Computed values

Cu(acac)2(g) + Cl(g) → Cu(CH3C(O)CHC(CH2)O)(acac)(g) + HCl(g), acac: acetylacetonate by ωB97M-V//ωB97X-D3(BJ) (remark: this method missed its lab check on activation energies) => activation enthalpy at 298 K (from separated reactants, triplet path) -10.0 kJ/mol
gas-phase protolysis Ru(MeCp)2 + CH3OH → Ru(CH3O)(MeCp) + MeCpH, MeCpH: 1-methylcyclopentadiene by PW6B95-D3(BJ)//ωB97X-D3(BJ) (remark: the same calculation in ωB97M-V missed its lab check on activation energies; the saddle lies below the separated products) => activation enthalpy at 298 K (from separated reactants, singlet path) 200.9 kJ/mol
gas-phase proton-transfer reaction SiHCl3 + PH3 → PH2SiCl3 + H2 by PW6B95-D3(BJ)//ωB97X-D3(BJ) (remark: the same calculation in ωB97M-V missed its lab check on activation energies) => activation enthalpy at 298 K (from separated reactants, singlet path) 222.6 kJ/mol
gas-phase abstraction Pt(CH3)2(cod) + NH2 → Pt(cyclo[CH2CH2CHCHCH2CHCHCH])(CH3)2 + NH3, cod: 1,5-cyclooctadiene by PW6B95-D3(BJ)//ωB97X-D3(BJ) (remark: the same calculation in ωB97M-V missed its lab check on activation energies) => activation enthalpy at 298 K (from separated reactants, doublet path) 6.2 kJ/mol
gas-phase protolysis Ru(Me-amd)2(CO)2 + HCOOH → Ru(Me-amd)(HCOO)(CO)2 + HMe-amd, HMe-amd: N,N'-dimethylacetamidine, Me-amd: N,N'-dimethylacetamidinate by PW6B95-D3(BJ)//ωB97X-D3(BJ) (remark: the same calculation in ωB97M-V missed its lab check on activation energies) => activation enthalpy at 298 K (from separated reactants, singlet path) 12.5 kJ/mol
vapor-phase conversion of Ti(CH3)Cl3 and BCl3 into TiCl4 and BCl2CH3 by exchange of ligands by r²SCAN-D4//ωB97X-D3(BJ) (remark: not checked against measurements) => activation enthalpy at 298 K (from separated reactants, singlet path) 69.7 kJ/mol
gas-phase protolysis Mo(N(CH3)2)4 + (CH3)3CNH2 → Mo((CH3)3CNH)(N(CH3)2)3 + HN(CH3)2 by PW6B95-D3(BJ)//ωB97X-D3(BJ) (remark: the same calculation in ωB97M-V missed its lab check on activation energies; part of the path wasn't followed, so the barrier may be higher) => activation enthalpy at 298 K (from separated reactants, singlet path) 74.2 kJ/mol
gas-phase protolytic ligand exchange between SnCl4 and (CH3)2NNH2 forming Sn(CH3N(CH3)NH)Cl3 and HCl by r²SCAN-D4//ωB97X-D3(BJ) (remark: the same calculation in ωB97M-V missed its lab check on activation energies; the saddle lies below the separated products) => activation enthalpy at 298 K (from separated reactants, singlet path) 35.2 kJ/mol
YCl3 + CH3 → YCl2 + CH3Cl (abstraction, gas phase) by ωB97M-V//ωB97X-D3(BJ) (remark: this method missed its lab check on activation energies; the saddle lies below the separated products) => activation enthalpy at 298 K (from separated reactants, doublet path) 136.2 kJ/mol
vapor-phase conversion of SiH2F2 and AlH3 into SiH3F and AlH2F by exchange of ligands by ωB97M-V//ωB97X-D3(BJ) (remark: not checked against measurements) => activation enthalpy at 298 K (from separated reactants, singlet path) -11.0 kJ/mol
abstraction reaction RhH(PF3)4 + Cl → Rh(PF3)4 + HCl in the gas phase by ωB97M-V//ωB97X-D3(BJ) (remark: this method missed its lab check on activation energies) => activation enthalpy at 298 K (from separated reactants, doublet path) -57.1 kJ/mol
gas-phase addition pathway from Nb((CH3)3CN)(N(CH3)2)3 + CH3OH to Nb((CH3)3CNH)(N(CH3)2)3(CH3O) by PBE0-D3(BJ)//ωB97X-D3(BJ) (remark: not checked against measurements) => activation enthalpy at 298 K (from separated reactants, singlet path) 14.1 kJ/mol